{"formula": "monoclinic HfMnAu₄", "sg": "C2/m, #12", "xc": "r2SCAN", "minimum Mn–Au interatomic distance [Å]": 2.82, "shortest Au–Au distance [Å]": 2.84, "minimum Hf–Au interatomic distance [Å]": 2.86}
{"formula": "Th2Ni17-type Gd₂Ni₁₇", "xc": "r2SCAN", "shortest Ni–Ni distance [Å]": 2.32, "minimum Gd–Ni interatomic distance [Å]": 2.81}
{"formula": "CuZn4", "sg": "I4/m", "xc": "r2SCAN", "shortest Zn–Zn distance [Å]": 2.64, "minimum Cu–Zn interatomic distance [Å]": 2.65}
{"formula": "orthorhombic Ca₂Sn₃", "sg": "Cmce, #64", "xc": "r2SCAN", "shortest Sn–Sn distance [Å]": 2.93, "minimum Ca–Sn interatomic distance [Å]": 3.25}